Q: What does MACE-MPA-0 (machine-learned potential) give for tetragonal Ag2Cu2TiSe4 [I-42m] (using the Ag2Cu2TiS4 cell parameters) (remark: without LO-TO splitting)?
A: The highest Γ-point phonon frequency is 321 cm^-1.

Task: estimate the GGA-PBEsol result for tetragonal NaBaOH [P4/nmm].
Answer: electron band mass 0.52 m₀

Q: What does GGA-PBEsol give for rhombohedral Mg2RhAl3 [R-3m]?
A: The density of electronic states g(E) within roughly 0.2 eV on either side of the Fermi level is 0.331 states/eV per atom, the Hill shear modulus is 61.44 GPa, the Young's modulus (Voigt–Reuss–Hill average) is 152.3 GPa, the C11 is 163.9 GPa, the C12 is 54.97 GPa and the C13 is 55.70 GPa.

Q: What does HSE06+D3(BJ) give for Ga3TeSe2 [Cm] (-1% biaxial strain in the (001) plane)?
A: The calculated direct gap E_g,dir is 1.447 eV, the E_strained − E_unstrained is 1.270 meV/atom and the average of the two in-plane principal stresses (tension taken as positive) is -0.834 GPa.

Task: estimate the HSE06+BSE result for orthorhombic CaO2 [Immm].
Answer: exciton binding energy (lowest direct state) 2.100 eV

Q: What does GGA-PBEsol give for LiGaS2 [I-42d] (on the lattice of LiAlS2)?
A: The lowest ω_opt(Γ) (< 0 if imaginary) is 111.1 cm^-1, the average high-frequency dielectric constant is 5.048, the polarization-averaged long-wavelength refractive index is 2.247 and the refractive index difference n_e − n_o is 0.066.

Task: estimate the GGA-PBEsol result for rhombohedral Mg6ZnS2Se5 [R3m].
Answer: directional harmonic mean hole mass ⟨1/m_h*⟩⁻¹ 0.489 m₀, Hill shear modulus 17.15 GPa, Young's modulus (Voigt–Reuss–Hill average) 46.38 GPa, C11 80.70 GPa and C12 39.98 GPa

Task: estimate the GGA-PBEsol result for Cd2Sn2AsSb3 [C2] (+1.5% uniaxial strain along [100]) (remark: without LO-TO splitting).
Answer: highest Γ-point phonon frequency 202 cm^-1